DFT results

According to r2SCAN+rVV10, Gd2CI2 (space group P-3m1, No. 164) (remark: the magnetic order is undecided) has a max. atomic moment of 6.98 μB, a saturation magnetic polarisation Js of 0.00 T and an energy by which FM order is favored over the best competing order of -1 meV per magnetic atom.
At the r2SCAN+rVV10 level, a LuIr2Ge2(103) slab (space group I4/mmm, No. 139) shows a WF of 4.57 eV.
At the r²SCAN level, Ag2Si2O5 (space group Pc, No. 7) shows a ΔE vs. competing phases of 40 meV per atom.
At the r²SCAN level, SmTiO3Cl (space group C2/m, No. 12) shows a formation energy from the elements of -3.39 eV per atom.